First-principles data

r2SCAN meta-GGA predicts that the Cl-doped Σ13 (431)[-111] symmetric tilt GB in fcc Cu (substituting for Cu, 1.02 solute atoms per nm²) has a closest Cl-Cu approach of 2.29 Å, a Q_Bader of solute Cl of -0.62 e and a Δδ_n (normal expansion, relative to clean GB) of 0.08 Å.